Pb₇Se₂Te₅ (space group P1̄), Sb_{Pb} center (site 1 of 4), sublattice concentration 1/14; DFT-r2SCAN; calculated E_LUMO − E_HOMO: 0.000 eV
TaMoS₄ (space group R3m); vdW-DF-C09; average DOS within approximately ±0.4 eV of the Fermi level: 0.347 states/eV per atom